First-principles data

| formula | case | method | remark | reacting Hf–S bond distance at the saddle point [Å] | reacting Cl–Si bond distance at the saddle point [Å] | reacting Hf–Cl bond distance at the saddle point [Å] | reacting S–Si bond distance at the saddle point [Å] |
|---|---|---|---|---|---|---|---|
| (2×1)-reconstructed Si(100) with each dimer capped by one NH2 and one H (NH2 groups all on the same side of the row) | reaction [C4H9S]* + HfCl4 → Cl* + [C4H9S]HfCl3 at a full inhibitor layer of butanethiol (bound by BuSH + NH2* → C4H9S* + NH3; 3.4 per nm²), less one molecule per cell,, 1.18 nm² periodic slab model | r²SCAN+rVV10 | an unconfirmed saddle | 2.58 | 2.31 | 2.70 | 2.73 |